[r2SCAN+rVV10] TlAgHgTe2 (C2/m): ΔHf = -0.2 eV/atom
[r2SCAN shifted to the HSE06 gap] NaLi3GeO4 (No. 88): long-wavelength index of refraction = 1.62, optical permittivity ε_opt = 2.64, real refractive index (589 nm) = 1.64, zero-frequency electronic birefringence Δn(0) = 0.005, birefringence at 589 nm = 0.005, Abbe number = 50
[r2SCAN+rVV10] BaLaBi2Se6 (No. 14): ΔHf = -1.3 eV/atom
[DFT (r2SCAN)] Ca2HgSn (No. 225): bulk modulus = 40 GPa
[DFT (r2SCAN)] CaSc4Ni5 (No. 123): volume = 16 Å³ per atom
[DFT (r2SCAN)] NbMnPd4 (No. 12): g(EF) = 0.52 per eV per atom
[DFT (r2SCAN)] Ca2AgGe2 (P4/mbm): average Ca Bader charge = 1.36 e, average Ag Bader charge = -0.46 e, average Ge Bader charge = -1.13 e
[r2SCAN+U] GaTiF6 (No. 2): bulk modulus = 29 GPa